## Cs2 O6 Sb1 Ta1 (P2_1/m, monoclinic)
HSE06 hybrid DFT results
calculated direct band gap: 4.38 eV

## cesium thallium iodide Cs2TlI3 (P-3m1, trigonal)
r2SCAN meta-GGA results
formation energy: -1.43 eV per atom

## Li2 N1 O2 V1 (Cmc2_1, orthorhombic)
r²SCAN+rVV10 results
formation energy: -2.05 eV per atom

## bismuth bromide BiBr3 (R-3c, rhombohedral)
r²SCAN+rVV10 results
electron density-of-states effective mass: 1.04 m_e
smallest principal value of the conduction-band effective mass tensor: 0.46 m_e
maximum directional electron effective mass: 0.46 m_e
energy of the next band above the CBM at the same k-point, relative to the CBM: 0.79 eV
DOS effective mass m_d* for holes: 0.36 m_e
m_h* along the lightest direction: 0.37 m_e

## Hg4 Se1 Te3 (P-43m, cubic), temperature: 300
r2SCAN meta-GGA results
thermopower of the undoped material at 300 K agreed on by both scattering models: -44 uV/K

## intermetallic Ti7Rh9 (C2/m, monoclinic)
r2SCAN meta-GGA results
net magnetization: 0.00 Bohr magnetons per atom

## barium iridium hydride Ba2IrH5 (Pmn2_1, orthorhombic)
r²SCAN+rVV10 results
calculated E_g: 0.80 eV

## intermetallic W3Mo4Mn (Im-3m, cubic)
r2SCAN meta-GGA results
V/N: 15.5 Å^3/atom